| Formula | Symmetry | Case | Method | Theoretical E_gap [eV] | lab value |
|---|---|---|---|---|---|
| tetragonal MoIr | No. 123 | lattice parameters set to VIr values | HSEsol | 0.00 | unstrained MoIr (Pmma): band gap = 0 eV (a metal, no gap) |
| tetragonal YPdMgGe2 | No. 119 | - | DFT-PBEsol | 0.00 | - |
| hexagonal Sr3ZnMg3Si2 | No. 189 | lattice parameters set to Sr3ZnAl3Si2 values | hybrid DFT (HSE06) | 0.00 | - |
| rhombohedral ScIn3Se6 | No. 160 | - | r2SCAN0 | 1.75 | - |
| cubic Be3ZnSe4 | No. 215 | under an applied pressure of 10 GPa | DFT (LDA) | 2.53 | - |
| orthorhombic Cs2Pd2PtSe4 | No. 69 | - | rev-vdW-DF2 | 1.00 | - |
| rhombohedral InGeSb2 | No. 166 | lattice parameters set to InSnSb2 values | DFT (LDA) | 0.00 | - |
| tetragonal MnFeS2 | No. 115 | - | hybrid DFT (HSE06) | 0.00 | - |
| orthorhombic TaNb3Mo4 | No. 47 | - | r2SCAN+SOC | 0.00 | - |
| rock-salt gallium nitride | No. 225 | - | DFT (r2SCAN) | 1.10 | GaN (P63mc): band gap = 3.42 eV (direct) |
| trigonal AgCu4Al3 | No. 156 | - | DFT-PBEsol | 0.00 | - |
| cubic MgTiIrIn | No. 216 | - | B3LYP | 1.63 | - |
| chalcopyrite ZnGeSb2 | - | +3% biaxial (001) strain at constant perpendicular cell length | DFT-PBEsol | 0.00 | - |
| SrPdH6 | R-3m | - | DFT (r2SCAN) | 2.23 | - |
| tetragonal NaGaS2 | No. 122 | lattice parameters set to AgGaS2 values | r2SCAN0+SOC | 5.31 | - |
| rhombohedral SrMgS2O8 | No. 148 | - | r2SCAN+D4 | 7.17 | - |